First-principles data

## TaMoN2 [P3m1]
PBEsol results
DOS near EF (about ±0.4 eV): 0.316 states/eV per atom